Relaxed structures from a DFT study of Ca on Ga's site at the threading edge (a-type) dislocation in GaN (P63mc)

They can include metastable forms and reference structures, such as a clean host or a free molecule. Learned potentials proposed many of the starting structures, and made any amorphous part.

The defect in the dipole's cell (CaGa339N340, net moment 1 μB), relaxed in r2SCAN:
680
Lattice="27.1054 0 -0.0001 1.511 27.6512 -0.0001 0 0 10.3674" pbc="T T T"
Ga 16.176 1.628 -0.001
Ga 22.872 1.618 0
Ga 4.123 4.738 -0.001
Ga 7.865 4.756 0
Ga 17.973 9.804 0.002
Ga 21.074 9.77 0.002
Ga 24.166 9.849 0.002
Ga 14.91 9.943 0.001
Ga 27.196 10.045 0.001
Ga 11.894 10.13 0
Ga 19.519 12.539 0.004
Ga 22.58 12.561 0.004
Ga 16.495 12.69 0.002
Ga 25.589 12.762 0.001
Ga 13.498 12.892 0.001
Ga 1.447 13.053 0
Ga 10.526 13.123 0
Ga 21.038 15.254 0
Ga 18.051 15.417 0.001
Ga 24.02 15.463 0
Ga 15.071 15.653 0.002
Ga 26.989 15.756 0.002
Ga 12.076 15.86 0.002
Ga 2.899 15.97 0.002
Ga 9.045 16.013 0.002
Ga 5.97 16.054 0.001
Ga 16.706 18.393 0.008
Ga 25.353 18.454 0.008
Ga 13.688 18.6 0.002
Ga 1.282 18.678 0.003
Ga 10.618 18.745 0.002
Ga 4.383 18.794 0.002
Ga 7.506 18.815 0.002
Ga 9.112 21.543 -0.001
Ga 5.896 21.559 -0.001
Ga 17.43 23.892 -0.001
Ga 24.64 23.913 0
Ga 14.097 24.086 0
Ga 27.993 24.111 0
N 17.977 9.814 1.947
N 21.077 9.777 1.946
N 24.17 9.858 1.945
N 14.906 9.956 1.948
N 11.877 10.147 1.945
N 27.211 10.057 1.943
N 3.035 10.377 1.923
N 8.943 10.42 1.924
N 5.988 10.651 1.9
N 19.525 12.555 1.939
N 22.573 12.577 1.938
N 16.505 12.705 1.943
N 25.58 12.777 1.941
N 13.509 12.915 1.945
N 1.435 13.067 1.938
N 10.533 13.136 1.938
N 4.438 13.294 1.929
N 7.526 13.315 1.929
N 21.037 15.276 1.922
N 18.052 15.428 1.935
N 24.016 15.473 1.934
N 15.084 15.681 1.946
N 26.972 15.78 1.943
N 12.088 15.879 1.944
N 2.885 15.989 1.94
N 9.058 16.031 1.94
N 5.97 16.069 1.94
N 19.593 18.091 1.912
N 22.464 18.112 1.911
N 16.698 18.431 1.947
N 25.358 18.49 1.946
N 13.685 18.619 1.945
N 1.284 18.693 1.944
N 4.383 18.8 1.945
N 7.51 18.821 1.946
N 10.622 18.756 1.946
N 15.49 21.299 1.946
N 26.581 21.341 1.946
N 19.521 1.529 1.96
N 16.184 1.592 1.966
N 22.866 1.579 1.966
N 26.258 1.732 1.963
N 12.81 1.751 1.963
N 2.564 1.916 1.965
N 9.417 1.931 1.966
N 5.995 2.093 1.972
N 17.88 4.278 1.959
N 21.166 4.264 1.959
N 24.477 4.339 1.96
N 14.582 4.375 1.961
N 0.734 4.5 1.962
N 11.238 4.54 1.963
N 4.169 4.712 1.97
N 7.816 4.731 1.971
N 19.524 7.009 1.954
N 22.734 7.031 1.954
N 16.322 7.075 1.954
N 25.957 7.147 1.954
N 13.119 7.216 1.955
N 2.094 7.364 1.951
N 9.891 7.416 1.952
N 5.211 7.798 1.95
N 6.78 7.81 1.951
N 18.632 21.137 1.954
N 23.423 21.16 1.953
N 12.311 21.448 1.952
N 2.682 21.484 1.951
N 9.112 21.538 1.952
N 5.9 21.552 1.952
N 17.497 23.875 1.979
N 24.574 23.891 1.979
N 14.118 24.066 1.963
N 27.974 24.085 1.962
N 4.206 24.227 1.959
N 10.799 24.215 1.959
N 7.506 24.272 1.959
N 19.345 26.459 1.975
N 22.72 26.459 1.975
N 15.927 26.64 1.963
N 26.154 26.64 1.963
N 2.452 26.82 1.962
N 12.545 26.82 1.962
N 5.834 26.973 1.964
N 9.176 26.973 1.964
N 21.03 23.614 2.172
Ga 17.848 0.669 2.588
Ga 21.195 0.668 2.589
Ga 14.466 0.829 2.591
Ga 24.59 0.826 2.591
Ga 0.893 1.006 2.592
Ga 11.08 1.009 2.592
Ga 4.31 1.176 2.589
Ga 7.678 1.178 2.589
Ga 16.214 3.438 2.591
Ga 19.52 3.374 2.59
Ga 22.833 3.423 2.592
Ga 12.878 3.591 2.591
Ga 26.189 3.568 2.591
Ga 2.485 3.755 2.595
Ga 9.496 3.773 2.595
Ga 5.995 3.971 2.596
Ga 17.908 6.119 2.592
Ga 21.135 6.103 2.592
Ga 14.684 6.217 2.591
Ga 24.375 6.177 2.592
Ga 0.531 6.334 2.59
Ga 11.447 6.379 2.59
Ga 3.819 6.534 2.591
Ga 8.174 6.555 2.592
Ga 19.519 8.843 2.595
Ga 16.4 8.913 2.595
Ga 22.65 8.865 2.595
Ga 25.759 8.98 2.596
Ga 13.323 9.057 2.595
Ga 1.701 9.187 2.596
Ga 10.29 9.247 2.596
Ga 4.611 9.553 2.589
Ga 7.378 9.571 2.588
Ga 17.977 11.642 2.596
Ga 21.057 11.601 2.596
Ga 24.133 11.685 2.596
Ga 14.944 11.796 2.595
Ga 27.153 11.896 2.593
Ga 11.945 11.996 2.593
Ga 3.009 12.196 2.592
Ga 8.973 12.24 2.591
Ga 5.988 12.406 2.591
Ga 19.508 14.363 2.596
Ga 22.578 14.384 2.596
Ga 16.497 14.534 2.594
Ga 25.584 14.604 2.593
Ga 13.521 14.761 2.593
Ga 1.44 14.896 2.593
Ga 10.528 14.967 2.592
Ga 4.448 15.097 2.594
Ga 7.507 15.119 2.593
Ga 21.036 17.048 2.592
Ga 18.048 17.235 2.593
Ga 24.021 17.279 2.593
Ga 15.124 17.526 2.595
Ga 26.943 17.615 2.596
Ga 12.112 17.716 2.592
Ga 2.864 17.812 2.593
Ga 5.953 17.889 2.592
Ga 9.051 17.855 2.592
Ga 19.825 19.85 2.572
Ga 22.232 19.871 2.571
Ga 16.964 20.262 2.59
Ga 25.1 20.315 2.59
Ga 1.124 20.519 2.587
Ga 13.851 20.453 2.586
Ga 4.311 20.629 2.589
Ga 10.687 20.588 2.588
Ga 7.504 20.65 2.589
Ga 19.182 22.942 2.628
Ga 22.883 22.961 2.628
Ga 15.747 23.128 2.586
Ga 26.332 23.166 2.586
Ga 2.573 23.315 2.588
Ga 12.421 23.282 2.588
Ga 5.868 23.387 2.589
Ga 9.14 23.374 2.589
Ga 21.031 25.522 2.612
Ga 17.594 25.72 2.581
Ga 24.477 25.733 2.581
Ga 14.197 25.902 2.589
Ga 27.894 25.918 2.589
Ga 4.172 26.068 2.589
Ga 7.505 26.116 2.589
Ga 10.831 26.057 2.589
N 17.912 6.128 4.545
N 21.129 6.114 4.545
N 14.708 6.22 4.544
N 24.351 6.185 4.544
N 0.449 6.327 4.54
N 11.532 6.368 4.54
N 3.562 6.493 4.52
N 8.437 6.513 4.521
N 19.516 8.842 4.539
N 16.403 8.906 4.539
N 22.644 8.863 4.538
N 13.341 9.043 4.537
N 25.742 8.971 4.536
N 1.662 9.169 4.531
N 10.332 9.225 4.532
N 4.539 9.54 4.5
N 7.453 9.557 4.501
N 17.969 11.631 4.535
N 21.057 11.595 4.535
N 24.14 11.674 4.534
N 14.938 11.782 4.536
N 27.158 11.882 4.533
N 11.941 11.977 4.536
N 3.005 12.192 4.523
N 8.979 12.234 4.523
N 5.99 12.371 4.511
N 19.5 14.349 4.527
N 22.588 14.371 4.526
N 16.494 14.526 4.532
N 25.589 14.597 4.531
N 13.515 14.743 4.537
N 1.446 14.886 4.531
N 10.522 14.956 4.533
N 4.454 15.081 4.527
N 7.5 15.102 4.528
N 21.038 17.016 4.506
N 18.084 17.245 4.52
N 23.989 17.29 4.52
N 15.143 17.512 4.539
N 26.925 17.606 4.536
N 12.116 17.704 4.539
N 2.859 17.802 4.536
N 9.047 17.845 4.537
N 5.95 17.882 4.536
N 20.238 19.861 4.519
N 21.821 19.873 4.519
N 17.117 20.243 4.542
N 24.95 20.298 4.54
N 13.894 20.446 4.546
N 28.187 20.516 4.545
N 4.298 20.631 4.544
N 10.697 20.586 4.545
N 7.502 20.652 4.544
N 5.866 23.399 4.549
N 9.139 23.385 4.549
N 17.841 0.706 4.556
N 21.201 0.707 4.556
N 14.463 0.857 4.555
N 24.593 0.859 4.554
N 0.892 1.035 4.555
N 11.079 1.033 4.556
N 4.315 1.209 4.56
N 7.673 1.208 4.56
N 19.519 3.397 4.552
N 22.832 3.448 4.552
N 16.214 3.459 4.552
N 12.885 3.608 4.552
N 26.181 3.59 4.552
N 2.472 3.77 4.559
N 9.51 3.784 4.559
N 5.995 4.031 4.572
N 19.172 22.94 4.608
N 22.894 22.962 4.607
N 15.754 23.126 4.553
N 26.325 23.168 4.552
N 2.569 23.329 4.551
N 12.424 23.291 4.551
N 21.032 25.596 4.606
N 17.589 25.749 4.551
N 24.482 25.766 4.55
N 14.196 25.923 4.554
N 27.894 25.944 4.553
N 4.175 26.094 4.554
N 7.505 26.136 4.553
N 10.827 26.08 4.554
Ga 4.885 7.715 5.085
Ga 7.111 7.731 5.086
Ga 16.185 1.616 5.181
Ga 19.521 1.551 5.184
Ga 22.863 1.606 5.181
Ga 12.815 1.773 5.182
Ga 26.252 1.759 5.182
Ga 2.558 1.939 5.181
Ga 9.424 1.95 5.181
Ga 5.995 2.125 5.179
Ga 17.881 4.29 5.181
Ga 21.162 4.278 5.181
Ga 14.59 4.387 5.179
Ga 24.468 4.355 5.179
Ga 0.713 4.512 5.177
Ga 11.261 4.548 5.176
Ga 4.123 4.737 5.183
Ga 7.865 4.755 5.183
Ga 19.522 7.01 5.182
Ga 22.72 7.033 5.181
Ga 16.334 7.073 5.181
Ga 25.912 7.147 5.179
Ga 13.166 7.211 5.178
Ga 1.947 7.354 5.179
Ga 10.042 7.402 5.179
Ga 17.973 9.804 5.186
Ga 21.074 9.77 5.186
Ga 24.166 9.849 5.186
Ga 14.91 9.943 5.185
Ga 27.195 10.045 5.185
Ga 11.895 10.13 5.184
Ga 3.014 10.375 5.179
Ga 8.969 10.416 5.179
Ga 5.99 10.575 5.167
Ga 19.518 12.539 5.189
Ga 22.58 12.561 5.189
Ga 16.495 12.691 5.186
Ga 25.589 12.763 5.186
Ga 13.5 12.894 5.184
Ga 1.446 13.055 5.183
Ga 10.526 13.123 5.183
Ga 4.453 13.265 5.182
Ga 7.514 13.286 5.182
Ga 21.038 15.25 5.193
Ga 18.05 15.417 5.189
Ga 24.021 15.462 5.189
Ga 15.075 15.66 5.186
Ga 26.984 15.764 5.186
Ga 12.078 15.862 5.186
Ga 2.898 15.972 5.186
Ga 9.046 16.014 5.185
Ga 5.97 16.055 5.184
Ga 19.642 18.084 5.201
Ga 22.421 18.103 5.201
Ga 16.723 18.412 5.191
Ga 25.337 18.475 5.191
Ga 13.695 18.604 5.188
Ga 1.276 18.682 5.188
Ga 10.621 18.746 5.186
Ga 4.38 18.795 5.185
Ga 7.506 18.815 5.185
Ga 18.807 21.128 5.191
Ga 23.252 21.153 5.191
Ga 15.556 21.292 5.185
Ga 26.519 21.339 5.185
Ga 12.329 21.449 5.182
Ga 2.663 21.491 5.182
Ga 9.114 21.543 5.183
Ga 5.894 21.559 5.182
Ga 21.032 23.717 5.237
Ga 17.491 23.912 5.18
Ga 24.58 23.933 5.18
Ga 14.124 24.083 5.18
Ga 27.966 24.108 5.181
Ga 4.205 24.247 5.181
Ga 10.799 24.231 5.181
Ga 7.506 24.288 5.181
Ga 19.335 26.502 5.187
Ga 22.73 26.504 5.187
Ga 15.932 26.668 5.183
Ga 26.148 26.673 5.184
Ga 2.449 26.848 5.182
Ga 12.547 26.844 5.182
Ga 5.837 26.998 5.181
Ga 9.173 26.997 5.181
N 16.181 1.596 7.146
N 22.869 1.583 7.146
N 26.26 1.735 7.146
N 12.808 1.754 7.146
N 2.565 1.917 7.148
N 9.416 1.932 7.149
N 17.88 4.279 7.143
N 21.166 4.265 7.143
N 24.478 4.341 7.143
N 14.581 4.377 7.143
N 0.735 4.501 7.145
N 11.238 4.541 7.146
N 19.524 7.01 7.137
N 22.734 7.032 7.137
N 16.322 7.075 7.138
N 25.957 7.148 7.137
N 13.118 7.216 7.139
N 2.094 7.365 7.135
N 9.89 7.416 7.136
N 5.212 7.798 7.133
N 6.78 7.809 7.135
N 17.977 9.816 7.131
N 21.077 9.78 7.13
N 24.17 9.86 7.129
N 14.906 9.956 7.131
N 11.877 10.146 7.128
N 27.211 10.056 7.127
N 3.036 10.377 7.107
N 8.943 10.42 7.107
N 5.988 10.651 7.083
N 19.526 12.561 7.123
N 22.573 12.582 7.123
N 16.504 12.705 7.127
N 25.581 12.776 7.124
N 13.508 12.913 7.129
N 1.437 13.065 7.121
N 10.533 13.136 7.122
N 4.438 13.293 7.113
N 7.526 13.314 7.113
N 21.037 15.294 7.111
N 18.047 15.43 7.121
N 24.021 15.474 7.12
N 15.08 15.678 7.129
N 26.976 15.777 7.125
N 12.086 15.878 7.127
N 2.887 15.988 7.123
N 9.057 16.031 7.124
N 5.97 16.068 7.123
N 19.574 18.115 7.106
N 22.485 18.134 7.105
N 16.683 18.426 7.126
N 25.373 18.485 7.124
N 13.678 18.617 7.129
N 1.291 18.691 7.127
N 4.386 18.8 7.128
N 7.51 18.82 7.129
N 10.619 18.756 7.129
N 18.562 21.115 7.101
N 23.491 21.139 7.102
N 15.473 21.296 7.135
N 26.597 21.339 7.134
N 12.304 21.448 7.134
N 2.689 21.484 7.134
N 9.11 21.539 7.135
N 5.901 21.552 7.135
N 17.443 23.901 7.13
N 24.626 23.918 7.129
N 14.106 24.069 7.139
N 27.985 24.089 7.139
N 4.21 24.229 7.141
N 10.795 24.216 7.141
N 7.506 24.273 7.142
N 19.32 26.472 7.147
N 22.746 26.473 7.147
N 15.92 26.647 7.148
N 26.161 26.647 7.147
N 2.455 26.822 7.145
N 12.542 26.822 7.145
N 5.834 26.974 7.147
N 9.175 26.974 7.148
N 19.521 1.528 7.15
N 5.994 2.094 7.155
N 4.17 4.712 7.154
N 7.816 4.731 7.155
N 21.032 23.642 7.241
Ga 19.909 19.945 7.697
Ga 22.148 19.964 7.695
Ga 17.84 0.678 7.782
Ga 21.203 0.677 7.782
Ga 14.463 0.835 7.775
Ga 24.594 0.832 7.775
Ga 0.894 1.008 7.775
Ga 11.078 1.011 7.775
Ga 4.31 1.177 7.773
Ga 7.678 1.179 7.772
Ga 16.212 3.441 7.775
Ga 19.52 3.376 7.776
Ga 22.835 3.426 7.775
Ga 12.877 3.593 7.775
Ga 26.19 3.57 7.775
Ga 2.486 3.756 7.779
Ga 9.496 3.774 7.779
Ga 5.995 3.972 7.779
Ga 17.908 6.12 7.776
Ga 21.135 6.104 7.776
Ga 14.683 6.218 7.775
Ga 24.376 6.178 7.775
Ga 0.531 6.335 7.774
Ga 11.447 6.38 7.774
Ga 3.819 6.534 7.775
Ga 8.174 6.556 7.776
Ga 19.519 8.845 7.779
Ga 16.401 8.914 7.779
Ga 22.65 8.866 7.779
Ga 25.758 8.981 7.779
Ga 13.322 9.057 7.779
Ga 1.701 9.187 7.78
Ga 10.29 9.247 7.779
Ga 4.611 9.553 7.772
Ga 7.378 9.571 7.772
Ga 17.978 11.645 7.779
Ga 21.057 11.604 7.779
Ga 24.132 11.688 7.779
Ga 14.944 11.796 7.778
Ga 27.153 11.895 7.776
Ga 11.944 11.995 7.776
Ga 3.009 12.195 7.775
Ga 8.972 12.24 7.775
Ga 5.989 12.406 7.775
Ga 19.51 14.373 7.779
Ga 22.576 14.394 7.778
Ga 16.496 14.535 7.777
Ga 25.585 14.604 7.776
Ga 13.519 14.759 7.776
Ga 1.443 14.893 7.776
Ga 10.527 14.966 7.776
Ga 4.449 15.096 7.777
Ga 7.507 15.118 7.777
Ga 21.036 17.088 7.765
Ga 18.051 17.246 7.775
Ga 24.019 17.289 7.775
Ga 15.118 17.522 7.776
Ga 26.949 17.61 7.777
Ga 12.108 17.715 7.776
Ga 2.868 17.81 7.777
Ga 5.954 17.889 7.776
Ga 9.05 17.854 7.776
Ga 16.953 20.248 7.775
Ga 25.11 20.3 7.775
Ga 1.134 20.516 7.771
Ga 13.84 20.45 7.77
Ga 4.315 20.628 7.772
Ga 7.503 20.65 7.773
Ga 10.683 20.587 7.772
Ga 19.024 22.899 7.772
Ga 23.038 22.923 7.772
Ga 15.718 23.127 7.772
Ga 26.36 23.165 7.772
Ga 2.58 23.316 7.77
Ga 12.413 23.283 7.77
Ga 5.869 23.387 7.771
Ga 9.138 23.375 7.771
Ga 21.032 25.598 7.782
Ga 17.58 25.729 7.781
Ga 24.492 25.742 7.781
Ga 14.191 25.904 7.774
Ga 27.899 25.921 7.774
Ga 4.174 26.069 7.772
Ga 7.505 26.117 7.772
Ga 10.829 26.058 7.772
N 17.819 0.738 9.745
N 21.224 0.739 9.745
N 14.457 0.862 9.739
N 24.599 0.865 9.738
N 0.896 1.038 9.739
N 11.076 1.036 9.739
N 4.316 1.21 9.744
N 7.672 1.21 9.744
N 19.519 3.404 9.736
N 16.207 3.47 9.736
N 22.839 3.459 9.735
N 12.882 3.61 9.736
N 26.184 3.593 9.736
N 2.474 3.772 9.742
N 9.508 3.786 9.743
N 17.911 6.13 9.729
N 21.129 6.117 9.729
N 14.706 6.224 9.727
N 24.353 6.189 9.727
N 0.45 6.329 9.723
N 11.532 6.369 9.724
N 3.562 6.494 9.704
N 8.437 6.513 9.704
N 19.516 8.843 9.723
N 16.403 8.907 9.722
N 22.644 8.864 9.722
N 13.34 9.044 9.721
N 25.743 8.973 9.719
N 1.663 9.169 9.715
N 10.332 9.224 9.716
N 4.54 9.539 9.684
N 7.453 9.556 9.685
N 17.969 11.631 9.718
N 21.057 11.594 9.718
N 24.14 11.674 9.717
N 14.938 11.781 9.72
N 27.158 11.882 9.717
N 11.94 11.976 9.719
N 3.006 12.19 9.706
N 8.978 12.234 9.707
N 5.99 12.37 9.695
N 19.5 14.348 9.71
N 22.588 14.37 9.709
N 16.493 14.524 9.717
N 25.59 14.595 9.715
N 13.511 14.738 9.721
N 1.45 14.881 9.715
N 10.52 14.954 9.717
N 4.456 15.079 9.711
N 7.5 15.101 9.712
N 21.038 17.017 9.683
N 18.081 17.242 9.707
N 23.991 17.288 9.707
N 15.13 17.499 9.722
N 26.939 17.592 9.719
N 12.11 17.701 9.722
N 2.865 17.799 9.72
N 9.046 17.844 9.72
N 5.951 17.881 9.72
N 20.232 19.876 9.749
N 21.825 19.891 9.746
N 17.067 20.204 9.736
N 24.999 20.259 9.735
N 13.875 20.44 9.73
N 28.205 20.51 9.729
N 4.304 20.629 9.728
N 10.691 20.584 9.728
N 7.501 20.651 9.727
N 18.873 22.838 9.679
N 23.191 22.867 9.68
N 15.688 23.128 9.739
N 26.389 23.17 9.738
N 2.587 23.329 9.733
N 12.405 23.292 9.734
N 5.87 23.399 9.732
N 9.135 23.385 9.733
N 17.58 25.747 9.748
N 21.033 25.785 9.699
N 24.492 25.765 9.748
N 14.188 25.926 9.739
N 27.902 25.948 9.738
N 4.178 26.095 9.738
N 7.505 26.137 9.737
N 10.824 26.081 9.738
N 5.995 4.032 9.755
Ca 21.028 23.537 10.194
Ga 4.885 7.715 10.269
Ga 7.111 7.731 10.27
Ga 19.521 1.553 10.359
Ga 12.812 1.775 10.365
Ga 26.255 1.761 10.366
Ga 2.559 1.941 10.365
Ga 9.422 1.952 10.365
Ga 5.995 2.126 10.362
Ga 17.88 4.292 10.364
Ga 21.164 4.28 10.364
Ga 14.586 4.392 10.363
Ga 24.471 4.36 10.363
Ga 0.714 4.513 10.361
Ga 11.259 4.549 10.36
Ga 19.522 7.011 10.366
Ga 22.721 7.034 10.365
Ga 16.333 7.074 10.364
Ga 25.913 7.149 10.363
Ga 13.164 7.213 10.362
Ga 1.947 7.354 10.363
Ga 10.041 7.403 10.363
Ga 3.014 10.374 10.363
Ga 8.968 10.416 10.362
Ga 5.99 10.574 10.351
Ga 4.453 13.264 10.366
Ga 7.514 13.285 10.366
Ga 19.644 18.101 10.351
Ga 22.417 18.122 10.351
Ga 18.738 21.092 10.366
Ga 23.32 21.12 10.365
Ga 15.533 21.288 10.358
Ga 26.54 21.335 10.359
Ga 12.32 21.449 10.365
Ga 2.672 21.49 10.366
Ga 4.212 24.249 10.366
Ga 10.791 24.233 10.366
Ga 7.505 24.289 10.366
Ga 19.354 26.521 10.36
Ga 22.711 26.523 10.361
Ga 15.929 26.671 10.365
Ga 26.151 26.676 10.366
Ga 12.543 26.847 10.366
Ga 2.452 26.851 10.366
Ga 5.838 27 10.365
Ga 9.172 26.998 10.365
